DFT results

compound	symmetry	case	method	remark	result
tetragonal TiNi2Al3	P4/mmm	-	PBEsol	-	V/N 13.1 Å^3/atom
Cd3MgSTe3	R3m	-	PBEsol	-	V/N 31.4 Å^3/atom
SnPb2SiO8	Cmmm	-	r2SCAN0	-	computed band gap 2.29 eV
cubic Pt6Zn2N	Fm-3m	at the lattice parameters of Ni6Zn2N	r2SCAN-L	-	density of states within about 0.2 eV of the Fermi energy 0.466 states/eV per atom
rhombohedral Pb2GeSi2	R-3m	at the lattice parameters of Sn2GeSi2	TPSS	-	computed band gap 0.00 eV
rhombohedral Ta2CuAl3	R-3m	-	HSE06	doubtful: it includes the strain energy of another functional's geometry	formation energy per atom -0.43 eV/atom
BaCaN4	C2	-3% biaxial strain in the (001) plane	r2SCAN	-	lattice constant a 6.474 Å; lattice parameter b 4.048 Å; c-axis lattice parameter 7.083 Å; calculated density 4.295 g/cm³; mean distance to the closest neighbouring atom 1.636 Å; smallest first-neighbour distance of calcium 2.321 Å
Cu2In2SnSb	P-4m2	-	PBEsol	-	ρ(300 K) 10.1 μΩ·cm
Ra2SrCaBr8	C2/m	+3% uniaxial strain along [010]	r2SCAN	-	longest center-to-vertex distance in the Sr coordination polyhedron 3.339 Å
monoclinic ordered Cd0.75Zn0.25S0.75Te0.25	Pm	(010) plane strained biaxially by -0.5%	HSE06	-	longest center-to-vertex distance in the S coordination polyhedron 2.564 Å; (010) out-of-plane strain 0.492 %
trigonal Mg6SeO5	P31m	-	PBEsol	-	computed band gap 2.75 eV
trigonal SrLaCu2P2	P-3m1	at the lattice parameters of SrLaPt2P2	r2SCAN	-	ρλ along the c-axis 204.7 10⁻¹⁶ Ω m²
orthorhombic Y3SbSe2	Immm	at the lattice parameters of Y3SbTe2	HSEsol	-	density of states within about 0.2 eV of the Fermi energy 0.427 states/eV per atom
cubic Zn2LaCu	F-43m	-	MACE-MPA-0 (machine-learned potential)	-	elastic tensor component C11 86.96 GPa; elastic tensor component C12 46.12 GPa; elastic tensor component C44 -13.75 GPa
monoclinic PtCu3	C2/m	at the lattice parameters of PtAu3	PBEsol	without LO-TO splitting	maximum zone-center phonon frequency (no LO-TO splitting) 114 1/cm
trigonal Te	P3121	shear strain of +3% between the [0001] and [1-100] directions	LDA	doubtful: it relaxed to a cell whose proportions differ from the given one's by over 8%	E(ε) − E(0) 4.661 meV per atom; shearing stress (τ) 1.583 GPa